{"formula": "BiSbOS2", "case": "freestanding sheet", "xc": "HSE06+D3(BJ)", "remark": "doubtful: it includes the strain energy of another functional's geometry", "mixing energy relative to isostructural Sb2OS2 and Bi2OS2 sheets [meV per atom]": 4.687}
{"formula": "BiSb3O2S4", "case": "freestanding sheet", "xc": "SCAN", "remark": "doubtful: it includes the strain energy of another functional's geometry", "mixing energy relative to isostructural Sb2OS2 and Bi2OS2 sheets [meV per atom]": 27.88}